When Al2PAs (Pmn21) (+2.4% uniaxial strain along [010], other dimensions held) is calculated with mBJ, the directional harmonic mean hole mass ⟨1/m_h*⟩⁻¹ is 0.446 m_0.
We ran SG4 on RbNaCu4Cl4I2 (Pm) (remark: doubtful) and found that its directional harmonic mean hole mass ⟨1/m_h*⟩⁻¹ is 2.370 m_0.
We ran r²SCAN on orthorhombic Cu2ZnGeS4 (+1.6% uniaxial strain along [010], other dimensions held) and found that its directional harmonic mean hole mass ⟨1/m_h*⟩⁻¹ is 0.523 m_0, its strain energy is 1.700 meV/atom and its axial stress under uniaxial loading (tensile positive) is 2.071 GPa.
We ran r²SCAN on Cd7 S3 Te4 (R3m) and found that its directional harmonic mean hole mass ⟨1/m_h*⟩⁻¹ is 0.258 m_0.
We ran GGA-PBEsol on Cs4 Cu1 Rb1 Sb2 (R-3m) (+2% uniaxial strain along [1-100]) (remark: doubtful) and found that its directional harmonic mean hole mass ⟨1/m_h*⟩⁻¹ is 0.783 m_0.
We ran PBEsol+D3(BJ) on C8H5ClN4 (P-1) and found that its directional harmonic mean hole mass ⟨1/m_h*⟩⁻¹ is 2.055 m_0.
We ran GLLB-SC on C1 O1 Se1 (R3m) and found that its directional harmonic mean hole mass ⟨1/m_h*⟩⁻¹ is 2.941 m_0.
We ran revTPSS on CaZrTi2O7 (C2) and found that its directional harmonic mean hole mass ⟨1/m_h*⟩⁻¹ is 1.872 m_0.
We ran GGA-PBEsol on Mg2 Ni1 O4 (Cmmm) (remark: doubtful) and found that its directional harmonic mean hole mass ⟨1/m_h*⟩⁻¹ is 3.414 m_0.
We ran GGA-PBEsol on Sc2VAsO8 (Amm2) (remark: doubtful) and found that its directional harmonic mean hole mass ⟨1/m_h*⟩⁻¹ is 1.752 m_0.
We ran LDA on Ge1 O4 Sn2 Zn1 (Pm) (remark: doubtful: the gap is so narrow that the bands may be inverted) and found that its directional harmonic mean hole mass ⟨1/m_h*⟩⁻¹ is 0.512 m_0.
We ran r²SCAN on Ba2BiSbO6 (R-3) and found that its directional harmonic mean hole mass ⟨1/m_h*⟩⁻¹ is 0.766 m_0.
We ran r2SCAN+D3(BJ) on Bi1 Li1 O2 (P4/nmm) and found that its directional harmonic mean hole mass ⟨1/m_h*⟩⁻¹ is 0.384 m_0 and its median optical transition energy is 4.606 eV.
We ran SG4 on C2H3AgClN (P2_1/m) (at 3 GPa) and found that its directional harmonic mean hole mass ⟨1/m_h*⟩⁻¹ is 2.103 m_0.
When BaLuTe2Br (P4/mmm) is calculated with LDA, the directional harmonic mean hole mass ⟨1/m_h*⟩⁻¹ is 0.313 m_0, the polycrystalline shear modulus in the Voigt-Reuss-Hill approximation is 22.39 GPa, the VRH-averaged elastic modulus E is 57.63 GPa, the elastic constant C11 is 95.71 GPa and the elastic constant C12 is 22.52 GPa.
When SrCaPb (Pnma) (+3.6% shear strain between [010] and [001]) is calculated with r²SCAN, the directional harmonic mean hole mass ⟨1/m_h*⟩⁻¹ is 0.264 m_0, the strain energy is 3.480 meV/atom and the shear stress is 0.865 GPa.